Computed values

## OH/NH-terminated β-Si3N4(0001) (6.0 OH/nm², 6.0 NH/nm²), etch step (*N)2SiF2 + HF(g) → (*N)SiF3 + *NH (HF breaking the Si-N back bond; once the site has reacted with 1 HF; the site also has a dative bond to *NH2), 1.50 nm² cell
HSE06-D3(BJ)//r2SCAN+rVV10 results
remark: not checked against measurements; the surface is metastable, as it has a lower form
energy change on adsorption of the intact reactant (negative if bound): -0.65 eV
E_rxn (product minus isolated reactants): -0.84 eV